DFT results

With PBE, we obtain for the (11-20) facet of trigonal Cd1 Hg2 S3 (No. 156) (8.5 Å thick) a theoretical band gap of 1.00 eV. Calculations on the (100) facet of orthorhombic Ga1 In2 P3 (No. 44) (8.0 Å thick) with LDA yield a surface energy of 0.81 J/m2.